According to r²SCAN+rVV10, neutral V_Si (site 8 of 8) in triclinic Si2GeN4 in P1 (cell size N_atoms = 28) has a computed largest spacing between adjacent energy levels near the Fermi level of 2.210 eV and a computed gap between the highest occupied and lowest unoccupied levels of 0.658 eV.
According to PBE+D3(BJ), rhombohedral BiSbSTe2 in R3m has a volume per atom of 30 A^3/atom.
According to LAK, a film with its surfaces parallel to the (110) planes of lead selenide (PbSe) (about 9 Å thick, with tin in place of the outermost lead) has a computed E_g^dir of 1.347 eV.
At the r²SCAN+rVV10 level, orthorhombic HfWIr2O8 in Pmmm shows a density of states within about 0.4 eV of the Fermi energy of 0.392 states/eV per atom.
According to PBE+D3(BJ), a sheet of SnCuO2 in P4mm (1 layer) (remark: doubtful) has a cleaving energy of 0.4 J/m2.
At the PBE level, a (11-20)-oriented rhombohedral CoAgAs4 surface in R-3m (8.4 Å thick film) shows a density of states within about 0.2 eV of the Fermi energy of 0.626 states/eV per atom.
According to PBE, a (11-20)-oriented trigonal InGa2SbAs2 surface in P3m1 (8.6 Å thick film) has a CBM depth below vacuum of 3.9 eV.
According to LDA, neutral V_Sr in MgCu2-type SrAl2 in Fd-3m (48-atom simulation cell, Sr-rich chemical potentials) (remark: doubtful: it includes the strain energy of another functional's geometry) has an E_f of 2.1 eV.
As measured, bulk As (grey amorphous) has a band gap of 1.2 eV (300 K). According to r²SCAN, a (11-20)-oriented gray arsenic surface in R-3m (17.1 Å thick film) has a computed energy band gap of 0.0 eV.
At the PBE level, the (110) surface of B2 CoFe in Pm-3m (10.1 Å film) shows a γ_surf of 2.3 J/m2.
At the LDA level, orthorhombic Sc2TaNbO8 in Immm (remark: doubtful: it includes the strain energy of another functional's geometry) shows a ΔE_mix vs. Cmmm ScTaO4 and Cmmm ScNbO4 of 0.120 meV atom⁻¹.
According to optB86b-vdW, the (10-10) surface of HfZr2N3 in P-3m1 (11.1 Å film) (remark: doubtful: it includes the strain energy of another functional's geometry) has a γ_surf of 2.9 J/m2.
At the r²SCAN0 level, a neutral Fe vacancy in FeSbO4 in Cmmm (24-atom cell) (remark: doubtful: the moment doesn't fit the electron count, so bands are partly filled on this k-mesh) shows a computed largest spacing between adjacent energy levels near the Fermi level of 0.431 eV, a computed gap between the highest occupied and lowest unoccupied levels of 0.000 eV, a net μ_spin per cell of 3.75 Bohr magnetons and a largest single-site spin moment (m_max) of 3.519 Bohr magnetons.
Experiment gives Fe3Si (Fm-3m) a saturation moment per atom of 1.21 μB (D0_3 (AlFe3 type), 6.5 K). At the PBEsol level, cubic triiron silicide (Fe3Si) in Fm-3m shows a magnetic moment per atom of 1.3 μB/atom.
According to PBE, NaAgH2O2 in C2 has a cell parameter a of 6.532 Å, a lattice constant b of 6.532 Å, a c-axis lattice parameter of 3.260 Å, a density of 3.937 g/cc, an average nearest-neighbor distance of 1.455 Å and an average bond length from Ag to its 14 closest atoms of 2.766 Å.
According to HSE06@PBE, neutral V_O (site 4 of 4) in monoclinic lanthanum tantalate in P2_1/c (cell size N_atoms = 24) has a computed largest spacing between adjacent energy levels near the Fermi level of 3.776 eV and a computed gap between the highest occupied and lowest unoccupied levels of 1.517 eV.
According to LDA, a (001)-oriented tetragonal RuPd2NiGe2 surface in P-4m2 (12.8 Å thick film) has a work function of 5.0 eV.
At the SevenNet-0+D3(BJ) (machine-learned potential) level, a sheet of Bi3SbS2Te4 in Cm (2 layers) shows a cleaving energy of 0.4 J/m2.
At the rigid-ion Morse (force field) level, the (001) facet of monoclinic magnesium metastannate (MgSnO3) in C2/m (12.0 Å thick film) shows a γ_surf of 1.1 J/m2.
According to PBEsol, orthorhombic In4Ga2Al2SbAs7 in Amm2 has an average bond length from As to its 4 closest atoms of 2.555 Å.
At the rigid-ion Morse (force field) level, triclinic Mg4SnSiGe2O12 in P1 shows a bulk elastic modulus of 125 GPa.
According to HSE06@PBE, a two-dimensional structure of monoclinic BiSb3Se3Te3 in Pm (1L) (remark: doubtful) has an IP of 5.2 eV.
At the LDA level, a sheet of 3R-WS2 in R3m (5 layers) (remark: doubtful) shows a CBM depth below vacuum of 4.2 eV.
At the r²SCAN level, TiCo4Al in F-43m shows a density of states within about 0.4 eV of the Fermi energy of 1.240 states/eV per atom.
According to revTPSS, rhombohedral GaAl3P2Sb2 in R3m (remark: doubtful: it includes the strain energy of another functional's geometry) has a heat of formation of -0.2 eV atom⁻¹.
At the PBE+D3(BJ) level, CsPbI2Br perovskite in P4/mmm shows a computed energy band gap of 1.4 eV.
At the rigid-ion Morse (force field) level, TiSiO4 in Pmc21 shows a minimum optical phonon frequency ω_min at the Γ point (imaginary modes negative) of 28.89 cm-1.
According to optB86b-vdW, a two-dimensional structure of hexagonal boron nitride (BN) in P-6m2 (number of layers: 3) has an IP of 5.9 eV.
According to rVV10, neutral V_S (site 2 of 4) in trigonal ordered Hf0.75Zr0.25S2 in P-3m1 (36-site supercell, all Δμ = 0 relative to the elemental phases) has an E_f of 3.6 eV.
At the r²SCAN level, a (11-20)-oriented hexagonal Be2YN2Br surface in P-6m2 (4.7 Å thick film) (remark: doubtful: the cells may differ in a second way, such as a distortion that only some of them made, so their differences needn't come from the stated change) shows a computed energy band gap of 1.7 eV.
At the PBEsol level, Pb_Al in MoSi2-type Cr2Al (substituted fraction x = 1/9) shows a density of states within about 0.4 eV of the Fermi energy of 0.809 states/eV per atom.
At the r²SCAN level, cubic ordered Al0.75In0.25P in P-43m shows a heat of formation of -0.6 eV atom⁻¹.